DFT results

PBEsol ΔSCF on r2SCAN+rVV10 geometries gives a surface Al atom (bonded to 3 O, and to O of the adsorbate; 0.5 Å above the adsorbate-free surface's top heavy atom) beside intact adsorbed CO2 on clean (0001)-oriented α-Al2O3 surface (coverage 0.73 per nm²) an Al 2p3/2 chemical shift referenced to the substrate's own Al 2p3/2 line of 1.00 eV.